DFT results

According to r2SCAN, V$_{Sc}$–Zr$_{Sc}$ in cubic Sc$_{2}$O$_{3}$ (space group No. 206) (charge -2, on the Sc site with 6 O at 2.12 Å and the Sc site with 6 O at 2.08 to 2.16 Å) (remark: such values missed their lab check, which had only other elements) has a mean initial-state Sc 2p binding energy shift of 2 atoms at 2.8 Å from the defect centre, relative to the pristine crystal of -0.65 eV, a mean initial-state Sc 2p binding energy shift of 2 atoms at 4.2 Å from the defect centre, relative to the pristine crystal of -0.77 eV and an initial-state Sc 2p core-level shift ΔE$_{B}$ with respect to the perfect crystal for the atom at 4.8 Å from the defect centre of -0.78 eV.